Simulation summary

the reaction Al(N(CH3)2)2(dmap)* → Al(N(CH3)2)(dmap)* + N(CH3)2* on Al/Ni-terminated NiAl(110) (dmap: 1-dimethylamino-2-propoxide) was studied in optB88-vdW//rev-vdW-DF2 (remark: this method puts whole depositions too far uphill), where its reaction energy at infinite separation of the adsorbed species equals 0.20 eV.

gaseous SnMe3(NHtBu) (name: (tert-butylamido)trimethyltin) was studied in r2SCAN-D4//ωB97X-D3(BJ) (remark: not checked against measurements), where its vertical ionization potential equals 7.56 eV and its AIE equals 7.08 eV.

Within LDA, perovskite CaSnO3 (stress-free, space group Pnma, pseudocubic axes a ≤ b ≤ c) (remark: the same calculation in r2SCAN+rVV10 missed its lab check) is found to have a soft-mode frequency along the a axis of 107 cm^-1, a frequency of the soft mode polarized along b of 194 cm^-1, a soft-mode frequency along the c axis of 194 cm^-1, a fraction of the a-axis ionic permittivity due to the soft mode of 0.41, a ratio of the soft-mode dielectric strength to the ionic permittivity along b of 0.20 and a relative contribution of the soft mode to the lattice dielectric constant along c of 0.20.

Within ωB97M-V//ωB97X-D3(BJ), gaseous NHiPr (name: isopropylaminyl radical) is found to have an adiabatic electron affinity (AEA) of 0.69 eV.

Within r2SCAN+rVV10, HNEtMe adsorbed on bare C54-TiSi2(001) (coverage 0.64 per nm², intact) (remark: the thin slab distorts; the surface is metastable, as it has a lower form) is found to have a substrate deformation energy E_def,sub of 0.11 eV, a distortion energy of the adsorbate, E_dist,ads of 0.09 eV, an interaction energy of the deformed adsorbate and surface of -1.65 eV and a nonlocal dispersion contribution to the adsorption energy of -0.35 eV.

Within r2SCAN+rVV10, the In_5 cluster on α-Al₂O₃(0001) hydroxylated with 15.3 bridging OH per nm² (unreacted with the surface) (remark: this method missed its lab check; the flat form isn't level) is found to have an energy of the heaped or upright form less the flat-lying form of -0.14 eV.

Slip by 1/2[11-1] on the (112) plane in Nb (space group #229) was studied in PBEsol on r2SCAN geometries (remark: not checked against measurements), where its γ_us (normal relaxation only) equals 833 mJ/m².

the CCl₃ + H⁻ channel of DEA to gaseous CHCl₃ was studied in CCSD(T)//ωB97X-D3(BJ) (remark: not checked against measurements), where its E_th (thermochemical, 0 K) equals 3.25 eV.

An O atom (of a hydroxyl; neighbours Zn at 2.12 Å (which has 4 O), In at 2.20 Å (5 O), In at 2.27 Å (4 O); H at 0.985 Å; 0.99 Å from the defect) at interstitial H (charge -1; as a hydroxyl; nearest metals In at 2.5 Å, Zn at 2.7 Å, In at 2.7 Å, In at 2.8 Å and Zn at 3.1 Å) in amorphous phase of In-Ga-Zn-O with 3:1:1 cation stoichiometry was studied in r²SCAN (remark: such values missed their lab check; a learned potential made the glass; it may ionize in a larger cell; metals trap two of the electrons, and in HSE06 such forms are almost never as stable as charge +1), where its ¹⁷O C_Q equals -5.41 MHz and its quadrupolar asymmetry equals 0.26.

Within GGA-PBEsol, Hf₂Pd (space group #139) (r2SCAN structure) is found to have a ρλ along the a axis at constant λ of 12.1 ×10⁻¹⁶ Ω m², a (ρ₀λ)_c, constant mean free path of 12.1 ×10⁻¹⁶ Ω m² and a ρλ (constant λ, from direction-averaged σ) of 12.1 ×10⁻¹⁶ Ω m².

P on S's site in free-standing monolayer PdS2 (pentagonal) was studied in rev-vdW-DF2 (remark: not checked against measurements), where its formation energy when neutral (from black P and α-S) equals 0.56 eV.

The F–vacancy complex (F_O–Vac_N) in Si₂N₂O (space group #36) (charge +1, spin 1/2, about C1 symmetry, nucleus: O with 2 Si at 1.60 to 1.64 Å, 3.82 Å from the atom with the most spin) was studied in DD-PBE0 on HSE06 geometries (remark: this charge is never the stable one), where its isotropic ¹⁷O HFCC equals -51.7 MHz, its ¹⁷O anisotropic HFCC A_aniso (A∥ = A_iso + 2A_aniso) equals -5.53 MHz, its oxygen-17 quadrupole coupling constant (QCC) equals -5.18 MHz and its Voronoi atomic spin population ρ equals 0.038 electrons.